trigonal Au₄Ga₂Mg₂Sr₃ (space group P-3m1); optB88-vdW; DOS within ~0.4 eV of EF 0.520 states/eV per atom
tetragonal Ce₂Cu₂Mg (space group P4/mbm), (100) slab, 3.9 Å film; DFT (PBEsol); spin polarization near EF 71.62 %; maximum site-projected spin moment 0.953 μB
tetragonal ordered In₀.₂₅Al₀.₇₅P (space group P-4m2), In-site Sn, 1 in 4; r2SCAN meta-GGA (remark: doubtful); total magnetization of the cell 0.480 μB; maximum site-projected spin moment 0.069 μB
orthorhombic BaO₂ (space group Cmce), O-site F (site 1 of 2), 1 in 16; r2SCAN meta-GGA; total magnetization of the cell 1 μB; maximum site-projected spin moment 0.305 μB
triclinic AlAs₃In₂ (space group P1), In-site Ge (site 1 of 4), 1 in 12; HSE06 hybrid DFT (remark: doubtful: the k-mesh, or the interpolation on it, may be too coarse); substitutional energy 1.47 eV
tetragonal In₂Rh₂Zn (space group P4/mbm); vdW-DF2; DOS within ~0.2 eV of EF 0.414 states/eV per atom
tetragonal HfNi₄Ti₅Zn₂ (space group I4/mmm); DFT (PBEsol); DOS within ~0.4 eV of EF 1.095 states/eV per atom
orthorhombic La₄PtS₂Se (space group Imma); PET-MAD-S 1.6 (machine-learned potential); formation energy from the elements -2.11 eV/atom